DFT results

amorphous gallium zinc oxide with an atomic Ga:Zn ratio of 1:2, O atom (bonded to 1 Ga and 2 Zn; 2.89 Å from the defect) at an O vacancy holding two H (charge +2; as one H on metal and a hydroxyl; the missing O was bonded to 1 Ga and 3 Zn; nearest metals Zn at 1.7 Å, Zn at 2.0 Å, Zn at 2.9 Å, Ga at 3.0 Å and Zn at 3.1 Å) by LAK on r2SCAN geometries (remark: such values missed their lab check; a learned potential made the glass; includes a lasting rearrangement of the glass) → quadrupole coupling C_Q of ¹⁷O 4.89 MHz
In2O3 (amorphous), O atom (bonded to 3 In; 2.69 Å from the defect) at an O vacancy holding one H (charge +1; as H on metal; the missing O was bonded to 4 In; nearest metals In at 2.2 Å, In at 2.3 Å, In at 2.3 Å, In at 2.6 Å and In at 3.9 Å) by LAK on r2SCAN geometries (remark: such values missed their lab check; a learned potential made the glass) → quadrupole coupling C_Q of ¹⁷O -2.38 MHz
Ga2O3 (amorphous), O atom (bonded to 4 Ga; 2.78 Å from the defect) at an O vacancy holding one H (charge -1; as H on metal; the missing O was bonded to 3 Ga; nearest metals Ga at 1.4 Å, Ga at 1.5 Å, Ga at 2.6 Å, Ga at 2.8 Å and Ga at 3.4 Å) by HSE06 on r2SCAN geometries (remark: such values missed their lab check; a learned potential made the glass; the structure isn't a minimum in HSE06; metals trap two of the electrons) → quadrupole coupling C_Q of ¹⁷O -2.10 MHz
amorphous In-Ga-Zn oxide (In:Ga:Zn = 4:1:1), O atom (bonded to 1 In and 2 Ga; 3.31 Å from the defect) at interstitial H (charge +1; as a hydroxyl; nearest metals Zn at 2.3 Å, Ga at 2.5 Å, In at 2.6 Å, In at 3.4 Å and In at 3.4 Å) by r2SCAN meta-GGA (remark: such values missed their lab check; a learned potential made the glass; includes a lasting rearrangement of the glass) → quadrupole coupling C_Q of ¹⁷O 4.24 MHz, field-gradient asymmetry η 0.77
amorphous InGaZnO_x (In/Ga/Zn molar ratio 3/2/1), O atom (bonded to 1 Ga and 3 Zn; 3.93 Å from the defect) at interstitial H (charge -1; as H on metal; nearest metals Zn at 1.7 Å, Zn at 1.8 Å, Ga at 3.1 Å, Zn at 3.1 Å and Ga at 3.2 Å) by LAK on r2SCAN geometries (remark: such values missed their lab check; a learned potential made the glass; usually not the lowest form at this charge) → quadrupole coupling C_Q of ¹⁷O -2.09 MHz
amorphous indium gallium oxide with an atomic In:Ga ratio of 1:2, O atom (bonded to 3 Ga; 2.58 Å from the defect) at an O vacancy (charge +2; the missing O was bonded to 1 In and 2 Ga; nearest metals In at 2.1 Å, Ga at 2.2 Å, Ga at 2.4 Å, Ga at 3.0 Å and Ga at 3.7 Å) by r2SCAN meta-GGA (remark: such values missed their lab check; a learned potential made the glass; includes a lasting rearrangement of the glass) → quadrupole coupling C_Q of ¹⁷O 5.94 MHz, field-gradient asymmetry η 0.29
amorphous indium zinc oxide with an atomic In:Zn ratio of 1:2, O atom (bonded to 2 In and 2 Zn; 2.66 Å from the defect) at interstitial H (charge -1; as H on metal; nearest metals Zn at 1.8 Å, In at 2.0 Å, In at 2.1 Å, Zn at 2.9 Å and Zn at 2.9 Å) by HSE06 on r2SCAN geometries (remark: such values missed their lab check; a learned potential made the glass; usually not the lowest form at this charge; includes a lasting rearrangement of the glass) → quadrupole coupling C_Q of ¹⁷O 2.74 MHz
amorphous InGaZnO_x (In/Ga/Zn molar ratio 1/1/2), O atom (bonded to 1 In, 1 Ga and 2 Zn; 2.43 Å from the defect) at interstitial H (charge -1; as H on metal; nearest metals Ga at 1.7 Å, In at 1.9 Å, Zn at 2.8 Å, Zn at 2.9 Å and Zn at 3.2 Å) by HSE06 on r2SCAN geometries (remark: such values missed their lab check; a learned potential made the glass; usually not the lowest form at this charge) → quadrupole coupling C_Q of ¹⁷O 2.62 MHz
amorphous InGaZnO_x (In/Ga/Zn molar ratio 2/1/2), O atom (bonded to 1 In and 2 Zn; to 2 In and 2 Zn without the defect; 3.03 Å from the defect) at interstitial H (charge -1; as H on metal; nearest metals Zn at 1.6 Å, In at 1.9 Å, Ga at 3.4 Å, Zn at 3.5 Å and Zn at 3.5 Å) by LAK on r2SCAN geometries (remark: such values missed their lab check; a learned potential made the glass; usually not the lowest form at this charge; the sign means little, as η is near 1) → quadrupole coupling C_Q of ¹⁷O 3.51 MHz
amorphous Ga-Zn oxide (Ga:Zn = 2:1), O atom (bonded to 3 Ga; 2.75 Å from the defect) at an O vacancy holding one H (charge -1; as H on metal; the missing O was bonded to 3 Ga; nearest metals Ga at 1.7 Å, Ga at 1.8 Å, Ga at 2.2 Å, Zn at 2.9 Å and Ga at 3.1 Å) by LAK on r2SCAN geometries (remark: such values missed their lab check; a learned potential made the glass; metals trap two of the electrons) → quadrupole coupling C_Q of ¹⁷O 5.53 MHz
amorphous indium gallium oxide with an atomic In:Ga ratio of 1:5, O atom (bonded to 3 Ga; 1.82 Å from the defect) at an O vacancy holding one H (charge +1; as H on metal; the missing O was bonded to 3 Ga; nearest metals Ga at 1.8 Å, Ga at 2.0 Å, Ga at 2.1 Å, Ga at 3.1 Å and Ga at 3.6 Å) by HSE06 on r2SCAN geometries (remark: such values missed their lab check; a learned potential made the glass) → quadrupole coupling C_Q of ¹⁷O 5.92 MHz
amorphous InGaZnO_x (In/Ga/Zn molar ratio 1/4/1), O atom (bonded to 1 In and 2 Ga at 1.83 to 2.13 Å), melt-quench model no. 5, without defects by r2SCAN meta-GGA (remark: such values missed their lab check; a learned potential made the glass) → quadrupole coupling C_Q of ¹⁷O 6.47 MHz, field-gradient asymmetry η 0.08